{"formula": "Ag₃NO₃Se", "sg": "R3c, No. 161", "case": "uniaxially strained by +1% along [11̄00]", "xc": "r2SCAN", "ΔE vs. the undeformed cell [meV atom⁻¹]": 0.094, "uniaxial stress σ (positive in tension) [GPa]": 0.271}
{"formula": "Sr₂PdAl", "sg": "R3m, No. 160", "xc": "HSE06", "atomic volume [A^3/atom]": 34.9}
{"formula": "Al4W2Mo3", "sg": "P-3m1", "xc": "EAM (force field)", "C44 [GPa]": 52.99, "polycrystalline Poisson's ratio ν (Hill average)": 0.341, "longitudinal acoustic velocity (polycrystalline average) [km/s]": 5.418, "aggregate shear-wave velocity V_S [km/s]": 2.663, "elastic-constant Debye temperature T_D [K]": 350.5}
{"formula": "C20H12N4NiS8", "sg": "P-1", "xc": "MS-PBEl", "calculated band-gap energy [eV]": 0.00}
{"formula": "BaInTe₂F", "sg": "P4/mmm, No. 123", "xc": "HSE06", "average DOS within approximately ±0.2 eV of the Fermi level [states/eV per atom]": 0.185}
{"formula": "BaZrPbO₅", "sg": "C2/c, No. 15", "case": "+0.5% isotropic strain within the (100) plane", "xc": "r2SCAN", "calculated smallest direct gap [eV]": 1.579}
{"formula": "Hf₂Ta₂S₅Se₃", "sg": "P3m1, No. 156", "case": "at a pressure of 3 GPa", "xc": "rev-vdW-DF2", "average DOS within approximately ±0.4 eV of the Fermi level [states/eV per atom]": 0.350}
{"formula": "Ga₄B₂As₅Sb", "sg": "P3m1, No. 156", "xc": "SevenNet-0 (machine-learned potential)", "remark": "without LO-TO splitting", "highest Γ-point phonon frequency [cm^-1]": 570}
{"formula": "K₂CN₂", "sg": "C2/m, No. 12", "xc": "r2SCAN", "remark": "doubtful", "hole effective mass (harmonic mean over directions) [m₀]": 3.292}
{"formula": "Mn₄GaC₂As", "sg": "P6̄m2, No. 187", "case": "at a pressure of 3 GPa", "xc": "PBEsol", "average DOS within approximately ±0.2 eV of the Fermi level [states/eV per atom]": 0.572, "degree of spin polarisation around E_F [%]": -24.28, "largest atomic spin magnetic moment [μ_B]": 1.729}
{"formula": "VPd₃", "sg": "P6₃/mmc, No. 194", "case": "+1.5% isotropic strain within the (0001) plane", "xc": "PBEsol+DMFT", "maximum long-time d-shell magnetic moment in the paramagnetic phase [μ_B]": 1.431, "largest instantaneous d-electron local moment [μ_B]": 2.324, "mass enhancement m*/m": 2.260}
{"formula": "Fe₂PtPd₄Ni₅", "sg": "Pm, No. 6", "case": "+0.75% isotropic strain within the (001) plane", "xc": "PBEsol", "lattice constant a [Å]": 5.303, "unit-cell parameter b [Å]": 3.639, "cell length c [Å]": 8.246, "calculated density [g cm⁻³]": 11.27, "⟨d_NN⟩ [Å]": 2.525, "shortest Pd nearest-neighbour distance [Å]": 2.555}
{"formula": "Ag₇Pt", "sg": "C2/m, No. 12", "xc": "HISS", "calculated band-gap energy [eV]": 0.00}
{"formula": "Ti₂Ru₇", "sg": "Fmmm, No. 69", "xc": "HSE06", "average DOS within approximately ±0.2 eV of the Fermi level [states/eV per atom]": 0.896}
{"formula": "CuTaVO₆", "sg": "P1, No. 1", "xc": "TASK", "remark": "not the ground state", "largest atomic spin magnetic moment [μ_B]": 0.663}
{"formula": "Rh₃Zn₂Sb", "sg": "P3̄m1, No. 164", "xc": "HSE06", "remark": "doubtful: it includes the strain energy of another functional's geometry", "enthalpy of formation [eV per atom]": -0.67}
{"formula": "HfCr₂TiN₂", "sg": "Pm, No. 6", "xc": "PBEsol", "calculated band-gap energy [eV]": 0.00}
{"formula": "Sr2FeMoO6", "sg": "Fm-3m", "xc": "PBEsol", "average DOS within approximately ±0.2 eV of the Fermi level [states/eV per atom]": 0.170, "degree of spin polarisation around E_F [%]": -96.99, "largest atomic spin magnetic moment [μ_B]": 3.704}
{"formula": "Au₂O", "sg": "Imma, No. 74", "xc": "r2SCAN", "remark": "doubtful", "enthalpy of formation [eV per atom]": 0.22}
{"formula": "AsF₃", "sg": "Ama2, No. 40", "xc": "GW (G0W0@r2SCAN)", "calculated smallest direct gap [eV]": 9.403, "median ħω of optical transitions [eV]": 13.67}
{"formula": "L12 Fe3Ga", "sg": "Pm-3m", "case": "-2.25% uniaxial strain along [111], other dimensions held", "xc": "r2SCAN+SOC", "calculated band-gap energy [eV]": 0.00}
{"formula": "InAlBAs₃", "sg": "P3m1, No. 156", "case": "ordered, space group P3m1, 50% unlike pairs", "xc": "PBEsol", "average DOS within approximately ±0.4 eV of the Fermi level [states/eV per atom]": 0.066, "energy per atom referenced to the P3m1-ordered phase with 33% unlike pairs [meV atom⁻¹]": -41.72}
{"formula": "MnTeO₃", "sg": "P2₁/c, No. 14", "xc": "PBEsol", "remark": "not the ground state", "magnetic moment [μ_B/atom]": 1.00}
{"formula": "Fe₂AlB₂ MAB phase", "case": "uniaxially strained by +3.6% along [100]", "xc": "CHGNet 0.3.0 (machine-learned potential)", "ΔE vs. the undeformed cell [meV atom⁻¹]": 5.027, "uniaxial stress σ (positive in tension) [GPa]": 4.824}